Calculated properties

1. clean (111) surface of copper, full inhibitor layer of iodoethane (bound by EtI → C2H5* + I*), 1.48 nm² cell, 2.7 molecules per nm²: rev-vdW-DF2//r2SCAN+rVV10 (remark: r2SCAN+rVV10 missed its lab check on layers' densities and losses) mean reaction energy per molecule -1.38 eV, energy change on re-adsorption of the most loosely bound inhibitor molecule -1.46 eV
2. Ge(100)-(2×1), with one H on each dimer atom, full inhibitor layer of (dimethylamino)trimethylsilane (bound by SiMe3(NMe2) + H* → SiC3H9* + C2H7N), 1.28 nm² cell, 3.1 molecules per nm²: HSE06-D3(BJ)//r2SCAN+rVV10 (remark: r2SCAN+rVV10 missed its lab check on layers' densities and losses; the full layer is unfavourable at 200 °C and 100 Pa; this layer may not form) mean reaction energy per molecule -0.15 eV, energy change on re-adsorption of the most loosely bound inhibitor molecule 0.16 eV
3. amorphous TiO$_{2}$ with 4.1 OH per 100 Å² of surface, full inhibitor layer of butylphosphonic acid (bound by BuPO3H2 + OH* → PC4H10O3* + H2O), 1.46 nm² cell, 3.4 molecules per nm²: HSE06-D3(BJ)//r2SCAN+rVV10 (remark: r2SCAN+rVV10 missed its lab check on layers' densities and losses; one patch of a glass that a learned potential made) mean reaction energy per molecule -1.42 eV, energy change on re-adsorption of the most loosely bound inhibitor molecule -1.06 eV
4. amorphous Al2O3 with 7.2 OH per nm², full inhibitor layer of 1,2-ethanedithiol (bound by ethanedithiol + OH* → C2H5S2* + H2O), 1.11 nm² cell, 2.7 molecules per nm²: HSE06-D3(BJ)//r2SCAN+rVV10 (remark: r2SCAN+rVV10 missed its lab check on layers' densities and losses; one patch of a glass that a learned potential made; the full layer is unfavourable at 200 °C and 100 Pa; the slab has a lower form) mean reaction energy per molecule -0.35 eV, energy change on re-adsorption of the most loosely bound inhibitor molecule -0.12 eV
5. Si0.5Ge0.5(100)-(2×1), with one H on each dimer atom, full inhibitor layer of (dimethylamino)trimethylsilane (bound by SiMe3(NMe2) + H* → SiC3H9* + C2H7N), 1.22 nm² cell, 2.4 molecules per nm²: ωB97M-V//r2SCAN+rVV10 (remark: r2SCAN+rVV10 missed its lab check on layers' densities and losses; this layer may not form) mean reaction energy per molecule -0.01 eV, energy change on re-adsorption of the most loosely bound inhibitor molecule 0.13 eV
6. clean (111) surface of platinum, full inhibitor layer of trimethoxy(propyl)silane (bound by Si(nPr)(OMe)3 → SiC6H15O3* + ½ H2), 1.67 nm² cell, 1.8 molecules per nm²: RPBE//r2SCAN+rVV10 (remark: r2SCAN+rVV10 missed its lab check on layers' densities and losses) mean reaction energy per molecule 1.58 eV, energy change on re-adsorption of the most loosely bound inhibitor molecule 1.90 eV
7. bare (100) face of TiN, full inhibitor layer of hexanethiol (bound by HexSH → C6H13S* + ½ H2), 1.78 nm² cell, 5.6 molecules per nm²: r2SCAN+rVV10 (remark: this method missed its lab check on layers' densities and losses) mean reaction energy per molecule -1.67 eV, energy change on re-adsorption of the most loosely bound inhibitor molecule -1.72 eV
8. clean (110) surface of tungsten, full inhibitor layer of phenylphosphonic acid (bound by PhPO3H2 → PC6H6O3* + ½ H2), 1.48 nm² cell, 2.0 molecules per nm²: rev-vdW-DF2//r2SCAN+rVV10 (remark: r2SCAN+rVV10 missed its lab check on layers' densities and losses) mean reaction energy per molecule -4.73 eV, energy change on re-adsorption of the most loosely bound inhibitor molecule -4.44 eV
9. amorphous HfO$_{2}$ with 6.7 OH per 100 Å² of surface, full inhibitor layer of hexamethyldisilazane (bound by SiMe3(NHSiMe3) + H* → SiC3H9* + SiC3H11N), 1.19 nm² cell, 2.5 molecules per nm²: HSE06-D3(BJ)//r2SCAN+rVV10 (remark: r2SCAN+rVV10 missed its lab check on layers' densities and losses; one patch of a glass that a learned potential made; this layer may not form) mean reaction energy per molecule -0.84 eV, energy change on re-adsorption of the most loosely bound inhibitor molecule -0.71 eV
10. clean (0001) surface of ruthenium, full inhibitor layer of pentanenitrile (bound by BuCN → C5H8N* + ½ H2), 1.57 nm² cell, 2.5 molecules per nm²: optB88-vdW//r2SCAN+rVV10 (remark: r2SCAN+rVV10 missed its lab check on layers' densities and losses) mean reaction energy per molecule -1.10 eV, energy change on re-adsorption of the most loosely bound inhibitor molecule -0.77 eV
11. amorphous SiO$_{2}$ with 4.1 OH per 100 Å² of surface, full inhibitor layer of aniline (bound by aniline + OH* → C6H6N* + H2O), 1.45 nm² cell, 3.4 molecules per nm²: optB88-vdW//r2SCAN+rVV10 (remark: r2SCAN+rVV10 missed its lab check on layers' densities and losses; one patch of a glass that a learned potential made; the full layer is unfavourable at 200 °C and 100 Pa; the slab has a lower form; this layer may not form) mean reaction energy per molecule 0.03 eV, energy change on re-adsorption of the most loosely bound inhibitor molecule 0.12 eV
12. amorphous WO$_{3}$ surface bearing 4.1 OH groups per square nanometer, a model of the native oxide on W metal, full inhibitor layer of ethanol (bound by EtOH + OH* → C2H5O* + H2O), 1.46 nm² cell, 3.4 molecules per nm²: rev-vdW-DF2//r2SCAN+rVV10 (remark: r2SCAN+rVV10 missed its lab check on layers' densities and losses; another form might fill its gaps; one patch of a glass that a learned potential made; this layer may not form) mean reaction energy per molecule -0.21 eV, energy change on re-adsorption of the most loosely bound inhibitor molecule 0.06 eV
13. amorphous Si$_{3}$N$_{4}$ with 4.3×10¹⁴ cm⁻² NH$_{2}$ and 4.3×10¹⁴ cm⁻² NH, full inhibitor layer of pinacolborane (bound by HBpin + H* → BC6H12O2* + H2), 1.16 nm² cell, 1.7 molecules per nm²: r2SCAN+rVV10 (remark: this method missed its lab check on layers' densities and losses; one patch of a glass that a learned potential made; the slab has a lower form) mean reaction energy per molecule -1.25 eV, energy change on re-adsorption of the most loosely bound inhibitor molecule -1.27 eV
14. (NH$_{2}$ + H)/Si(100)-(2×1) (1 NH$_{2}$ and 1 H per dimer, all NH$_{2}$ on the same side of the row), full inhibitor layer of butanethiol (bound by BuSH + NH2* → C4H9S* + NH3), 1.18 nm² cell, 3.4 molecules per nm²: rev-vdW-DF2//r2SCAN+rVV10 (remark: r2SCAN+rVV10 missed its lab check on layers' densities and losses; this layer may not form) mean reaction energy per molecule -0.59 eV, energy change on re-adsorption of the most loosely bound inhibitor molecule -0.51 eV
15. hydroxylated hexagonal La$_{2}$O$_{3}$(0001) (10.0 OH/nm²), full inhibitor layer of butanethiol (bound by BuSH + OH* → C4H9S* + H2O), 1.20 nm² cell, 5.8 molecules per nm²: r2SCAN+rVV10 (remark: this method missed its lab check on layers' densities and losses; the slab has a lower form) mean reaction energy per molecule -0.12 eV, energy change on re-adsorption of the most loosely bound inhibitor molecule 0.04 eV
16. wurtzite ZnO(0001) surface hydroxylated with 5.6 OH/nm² at bridging sites, full inhibitor layer of butanethiol (bound by BuSH + OH* → C4H9S* + H2O), 1.44 nm² cell, 5.5 molecules per nm²: rev-vdW-DF2//r2SCAN+rVV10 (remark: r2SCAN+rVV10 missed its lab check on layers' densities and losses) mean reaction energy per molecule -0.84 eV, energy change on re-adsorption of the most loosely bound inhibitor molecule -0.84 eV
17. clean (110) surface of molybdenum, full inhibitor layer of acetylacetone (enol) (bound by Hacac → C5H7O2* + ½ H2), 1.54 nm² cell, 3.3 molecules per nm²: optB88-vdW//r2SCAN+rVV10 (remark: r2SCAN+rVV10 missed its lab check on layers' densities and losses; this form may be reached only by further steps) mean reaction energy per molecule -2.55 eV, energy change on re-adsorption of the most loosely bound inhibitor molecule -1.49 eV
18. amorphous InGaZnO$_{4}$ with 6.9 OH per 100 Å² of surface, full inhibitor layer of (dimethylamino)trimethylsilane (bound by SiMe3(NMe2) + H* → SiC3H9* + C2H7N), 1.16 nm² cell, 3.4 molecules per nm²: r2SCAN+rVV10 (remark: this method missed its lab check on layers' densities and losses; one patch of a glass that a learned potential made; the slab has a lower form) mean reaction energy per molecule -0.92 eV, energy change on re-adsorption of the most loosely bound inhibitor molecule -0.63 eV
19. hydroxylated m-ZrO$_{2}$($\bar{1}$11) with 4.5 bridging OH/nm², full inhibitor layer of ethanol (bound by EtOH + OH* → C2H5O* + H2O), 1.33 nm² cell, 4.5 molecules per nm²: rev-vdW-DF2//r2SCAN+rVV10 (remark: r2SCAN+rVV10 missed its lab check on layers' densities and losses) mean reaction energy per molecule -0.17 eV, energy change on re-adsorption of the most loosely bound inhibitor molecule -0.12 eV
20. disordered RuO$_{2}$ layer on Ru(0001), with 3.8 OH per nm² (a model of ruthenium's native oxide), full inhibitor layer of acetylacetone (enol) (bound by Hacac + OH* → C5H7O2* + H2O), 1.57 nm² cell, 2.5 molecules per nm²: r2SCAN+rVV10 (remark: this method missed its lab check on layers' densities and losses; one patch of a glass that a learned potential made; sensitive to the site) mean reaction energy per molecule -0.49 eV, energy change on re-adsorption of the most loosely bound inhibitor molecule 0.10 eV
21. a-Si$_{2}$N$_{2}$O (NH$_{2}$: 1.7 nm⁻², OH: 3.4 nm⁻², NH: 3.4 nm⁻²), full inhibitor layer of butanethiol (bound by BuSH + NH2* → C4H9S* + NH3), 1.18 nm² cell, 1.7 molecules per nm²: HSE06-D3(BJ)//r2SCAN+rVV10 (remark: r2SCAN+rVV10 missed its lab check on layers' densities and losses; another form might fill its gaps; one patch of a glass that a learned potential made; the slab has a lower form; this layer may not form) mean reaction energy per molecule -0.38 eV, energy change on re-adsorption of the most loosely bound inhibitor molecule -0.34 eV
22. bare (110) face of NiAl, full inhibitor layer of aniline (bound by aniline → C6H6N* + ½ H2), 0.92 nm² cell, 4.3 molecules per nm²: optB88-vdW//r2SCAN+rVV10 (remark: r2SCAN+rVV10 missed its lab check on layers' densities and losses) mean reaction energy per molecule -0.75 eV, energy change on re-adsorption of the most loosely bound inhibitor molecule -0.88 eV
23. bare C54-phase TiSi$_{2}$(001), full inhibitor layer of acetic acid (bound by AcOH → C2H3O2* + H*), 1.57 nm² cell, 3.2 molecules per nm²: optB88-vdW//r2SCAN+rVV10 (remark: r2SCAN+rVV10 missed its lab check on layers' densities and losses; the slab has a lower form) mean reaction energy per molecule -2.31 eV, energy change on re-adsorption of the most loosely bound inhibitor molecule -2.31 eV